Computed values

Li₄MnCrN₄ in Pmmn
functional: r2SCAN meta-GGA
formation energy: -0.73 eV per atom

CuBS₂ in P4̄m2
functional: r2SCANh
formation energy: -0.38 eV per atom

Ni₄CrCl₁₀ in Pnnm
functional: r2SCAN+U+rVV10
formation energy: -1.04 eV per atom

Pa(BH4)4 in I-42m
functional: r2SCAN meta-GGA
formation energy: -0.17 eV per atom

LiZnGa3P4 in P-43m
functional: r2SCANh
formation energy: -0.55 eV per atom

LaIr2Al2 in P4/nmm
functional: r2SCAN meta-GGA
formation energy: -0.97 eV per atom

Cs₃AuO₃ in C2/m
functional: HSE06 hybrid DFT
formation energy: -0.87 eV per atom

BaNb₂O₆ in Amm2
functional: r2SCAN meta-GGA
formation energy: -3.07 eV per atom

TmOs3B2 in P6/mmm
functional: DFT (PBE)
formation energy: -0.33 eV per atom

Rb₂CaSiS₄ in I4̄2m
functional: r2SCAN+rVV10
formation energy: -1.51 eV per atom

LiZnAl₄Sb₅ in I4̄
functional: r2SCAN meta-GGA
formation energy: -0.28 eV per atom

ScNi2Al in Fm-3m
functional: DFT (PBE)
formation energy: -0.63 eV per atom

NpIr₃ in Pm3̄m
functional: r2SCAN meta-GGA
formation energy: -0.51 eV per atom

Y₂MgSn₂ in P4/mbm
functional: r2SCAN meta-GGA
formation energy: -0.73 eV per atom

Pd2SeS3 in P21
functional: r2SCAN+rVV10
formation energy: -0.33 eV per atom

RbMo₃Se₃ in P6₃/m
functional: r2SCAN meta-GGA
formation energy: -0.85 eV per atom